GGA-PBEsol gives H segregant at the Σ11 (113)[1-10] STGB in fcc Au (one impurity atom per 0.71 nm²) (remark: the same calculation in r2SCAN missed its lab check) an E_seg,min (from a bulk Au interstitial site, negative if bound) of -0.23 eV.